Simulation summary

Formula  Symmetry  Method  CBM effective mass [mₑ]
ZnPb2HgS4  P-42m  PBEsol+U  0.30
Cd1 O4 Zn3  P-4m2  LDA+U  0.14
Mg2HgZn2S5  R3m  PBEsol  0.17
Cs1 La1 Se2  R-3m  r2SCAN  0.57
Cd2Zn2SSe3  P3m1  r2SCAN+D3(BJ)  0.13
Ag2CaSiSSe3  Cm  PBEsol  0.17
Al1 Rb1 Se2  I4/mcm  PBEsol  0.21
HfSn2S3Se3  P3m1  EV93  0.49